Calculated properties

According to r2SCAN, the Ni interstitial in alpha-GaN (charge +2, 2 unpaired electrons) has a distance from Ni to N (the 3 nearest N) of 2.08 Å, a stretching force constant between Ni and N (the 3 nearest N) of 4.7 eV/Å², a distance from Ni to Ga (the 3 nearest Ga) of 2.28 Å, a stretching force constant between Ni and Ga (the 3 nearest Ga) of 9.3 eV/Å², a distance from Ni to N (the 4th to 6th nearest N) of 2.36 Å and a stretching force constant between Ni and N (the 4th to 6th nearest N) of -0.1 eV/Å².

According to HSE06, the Ni interstitial in wurtzite AlN in P63mc (charge +2, 2 unpaired electrons) has a distance from Ni to N (the 3 nearest N) of 2.04 Å, a stretching force constant between Ni and N (the 3 nearest N) of 5.9 eV/Å², a distance from Ni to Al (the 3 nearest Al) of 2.21 Å, a stretching force constant between Ni and Al (the 3 nearest Al) of 10.5 eV/Å², a distance from Ni to N (the 4th to 6th nearest N) of 2.24 Å and a stretching force constant between Ni and N (the 4th to 6th nearest N) of 0.6 eV/Å².